Simulation summary

Crystal & Functional & Hirshfeld charge on the Al in the first product [e] & H-H distance (new bond in the second product) [Å] & H-H Mayer bond order (new bond in the second product) \\
\hline
gas-phase reaction between Al(C2H5)3 and atomic H yielding Al(C2H4)(C2H5)2 and H2 by abstraction & ωB97X-D3(BJ) & 0.48 & 0.76 & 1.00 \\